silanol-terminated SiO2 (α-cristobalite, (101) face) with 4.9 single ≡Si–OH sites per nm², Cl atom (bonded to Ge; accepting an H bond from O; one of 2 alike) of intact adsorbed GeCl2, surface coverage 0.61 nm⁻² by PBEsol ΔSCF on r2SCAN+rVV10 geometries (remark: its lab check passed, but had no case like this) => core-level Cl 2p3/2 binding energy (from the vacuum level of the adsorbate-free surface, calibrated to one measured line) 204.60 eV
(0001)-oriented α-Al2O3 with its surface hydroxylated to 15.3 bridging OH per nm², Cl atom (in Cl3Hf; bonded to Hf; accepting an H bond from O; Cl-Hf 2.40 Å; one of 2 alike) of the adsorbed product of the step O-H* + HfCl4 → O-HfCl3* + HCl, surface coverage 0.73 nm⁻² by r2SCAN ΔSCF on r2SCAN+rVV10 geometries (remark: its lab check passed, but had no case like this; the product may have lower forms) => core-level Cl 2p3/2 binding energy (from the vacuum level of the adsorbate-free surface, calibrated to one measured line) 202.87 eV